Calculated properties

1. triclinic ScAlGa2Nb4O16 (P1, #1): CAM-B3LYP (remark: doubtful: it includes the strain energy of another functional's geometry) enthalpy of mixing ΔH_mix from the P-1 end members ScGaNb2O8 and AlGaNb2O8 6.282 meV/atom